PbUF6 (space group Cmme, No. 67)
functional: r²SCAN+U
U 5f orbital occupancy per atom: 2.6
barycentre of the filled part of the U 5f band referenced to the valence band edge E_v: -1.14 eV
F 2p orbital occupancy per atom: 5.5
barycentre of the filled part of the F 2p band referenced to the valence band edge E_v: -4.78 eV

CuHgSeBr (space group Pmma)
functional: r²SCAN+rVV10
Br 4p orbital occupancy per atom: 5.6
barycentre of the filled part of the Br 4p band referenced to the valence band edge E_v: -3.32 eV

CaYAuSe3 (space group Cmcm, No. 63)
functional: r²SCAN
Y 4d orbital occupancy per atom: 1.9
Au 5d orbital occupancy per atom: 9.6
barycentre of the filled part of the Au 5d band referenced to the valence band edge E_v: -4.08 eV
Se 4p orbital occupancy per atom: 4.9
barycentre of the filled part of the Se 4p band referenced to the valence band edge E_v: -2.76 eV

Pb3US6 (space group P2_1/c, No. 14)
functional: r²SCAN+rVV10
Pb 6s orbital occupancy per atom: 1.9
barycentre of the filled part of the Pb 6s band referenced to the valence band edge E_v: -6.93 eV
Pb 6p orbital occupancy per atom: 1.5
U 6d orbital occupancy per atom: 2.9
U 5f orbital occupancy per atom: 2.8
barycentre of the filled part of the U 5f band referenced to the valence band edge E_v: -1.58 eV